Computed values

| crystal | symmetry | theory | remark | E$_{f}$ [eV atom⁻¹] |
|---|---|---|---|---|
| RbGeF2Cl | P21/m | PBEsol+D3(BJ) | doubtful: it includes the strain energy of another functional's geometry | -2.12 |
| TiRu$_{6}$Si$_{5}$ | Cmmm | vdW-DF3-opt1 | doubtful: it includes the strain energy of another functional's geometry | -0.69 |
| La$_{2}$AuGe | P4/mmm | DFT-HSE06 | doubtful: it includes the strain energy of another functional's geometry | -0.78 |
| ordered Ga$_{0.8}$Al$_{0.2}$As | Cm | DFT-PBEsol | - | -0.33 |